SevenNet-l3i5 (machine-learned potential) gives HfPd7 in Fm-3m (at 3 GPa) a volume per atom of 16 Å3/atom.
r2SCAN+SOC gives Sc8Si in I4/mmm a calculated energy gap of 0.0 eV.
r2SCAN+rVV10 predicts that PdP2F12 in P-1 has a calculated energy gap of 1.2 eV.
GGA-PBEsol predicts that Ta3Mn8Zn in P3m1 has a cell parameter a of 4.699 angstrom, a lattice parameter c of 7.762 angstrom, a crystallographic density D_x of 11.72 g/cm³ and a mean nearest-neighbor separation of 2.438 angstrom.